Simulation summary

orthorhombic CoHfSi₂ (001) surface (space group Cmcm, #63), 3.9 Å slab
functional: r²SCAN
γ_surf: 1.7 J/m^2

orthorhombic IrSSb (100) surface (space group Pca2₁, #29), 12.1 Å slab
functional: PET-OMAD-S (machine-learned potential)
γ_surf: 1.2 J/m^2

tetragonal TiV₃ (001) surface (space group P4/nmm, #129), 12.5 Å slab
functional: HSE06
remark: doubtful: it includes the strain energy of another functional's geometry
γ_surf: 1.4 J/m^2

monoclinic BaCuIr (100) surface (space group C2/m, #12), 21.2 Å slab
functional: PET-OMat-S (machine-learned potential)
γ_surf: 0.5 J/m^2

tetragonal AlIn₄Sb₅ (100) surface (space group I4̄m2, #119), 6.9 Å slab
functional: PBEsol
γ_surf: 0.5 J/m^2

monoclinic Bi₃Ca₂ (100) surface (space group C2/m, #12), 12.0 Å slab
functional: HSE06
remark: doubtful: it includes the strain energy of another functional's geometry
γ_surf: 0.5 J/m^2

orthorhombic B₄Nb₂Sc (010) surface (space group Immm, #71), 8.4 Å slab
functional: optB88-vdW
remark: doubtful: it includes the strain energy of another functional's geometry
γ_surf: 3.8 J/m^2

hexagonal LaNiP₂Sc (101̄0) surface (space group P6₃mc, #186), 6.9 Å slab
functional: r²SCAN+rVV10
remark: doubtful: it includes the strain energy of another functional's geometry
γ_surf: 1.8 J/m^2

hexagonal Al₃RuSc₃Sn₂ (101̄0) surface (space group P6̄2m, #189), 6.0 Å slab
functional: r²SCAN
γ_surf: 1.2 J/m^2

cubic cadmium polonide (CdPo) (space group F4̄3m, #216), (110) surface plane, 14.2 Å slab
functional: HSE06
remark: doubtful: it includes the strain energy of another functional's geometry
γ_surf: 0.2 J/m^2

CaAg2ZnF8 (space group C2/m), (010) surface, 6.9 Å film
functional: r²SCAN+D3(BJ)
γ_surf: 0.5 J/m^2

tetragonal Ge₂HfTa₂ (100) surface (space group P4/mbm, #127), 13.9 Å slab
functional: optB88-vdW
remark: doubtful: it includes the strain energy of another functional's geometry
γ_surf: 2.3 J/m^2